Computed values

Crystal & Symmetry & System & Theory & Density of states within about 0.4 eV of the Fermi energy [states/eV per atom] \\
\hline
TiNbCAs & P-6m2 & substitutional antimony on the arsenic site (Sb_As) (next to 6 Ti), 1 in every 8 substituted & r2SCAN & 0.345 \\
La7In & Fm-3m & substitutional lead on the indium site (Pb_In), 1 in every 4 substituted & LDA & 1.333 \\
ZrTa2Al4 & I4/mmm & neutral zirconium-on-aluminum antisite defect (Zr_Al), supercell of 28 atoms & PBEsol & 0.525 \\
TiW6 & R-3m & - & HSE06 & 0.371 \\